formula, symmetry, case, method, remark, As displacement from the ideal lattice site [Å]
rutile tin(IV) oxide, P4_2/mnm, "As replacing O (AsO), charge +5, As relaxed off the site, like an interstitial beside a vacancy", DFT-r2SCAN, its structure depends on the supercell's size, 1.51